Simulation summary

When the (10-11) surface plane of Mo3Nb2 [#166] (11.2 Å film) is calculated with r2SCAN, the electronic DOS in a window of about ±0.2 eV centered on the Fermi energy is 0.767 states/eV per atom.
We ran SevenNet-l3i5 (machine-learned potential) on V_Ge (q = 0) (site 3 of 4) in ordered Si0.5Ge0.5 [#146] (48-atom cell, Si-rich) and found that its E_form is 1.76 eV.
When I substituting for Te in Cs2PbTe2 [C2/c] (1 in 12) is calculated with PBEsol, the total spin moment per cell is 1 μB and the maximum local spin moment is 0.235 μB.
When the (11-20) surface plane of In2Ni6SbSn [#187] (4.1 Å film) is calculated with HSE06, the electronic DOS in a window of about ±0.2 eV centered on the Fermi energy is 0.459 states/eV per atom.
We ran r2SCAN on a neutral Zr-on-As antisite in Zr4C2SbAs [P-6m2] (32-atom cell) and found that its avg. 1NN radial relaxation around the defect (+ outward, − inward) is 0.134 Å and its largest displacement of a host atom is 0.237 Å.
We ran HSE06 on Pd2Sn [#189] (remark: doubtful) and found that its electronic DOS in a window of about ±0.2 eV centered on the Fermi energy is 0.230 states/eV per atom.
We ran rVV10 on a sheet of NpI3 [Cmcm] (3 layers) and found that its maximum local spin moment is 3.847 μB.
When CoGe3NiPd2Zr2 [#38] is calculated with r2SCAN, the volume is 15.5 Å³ per atom.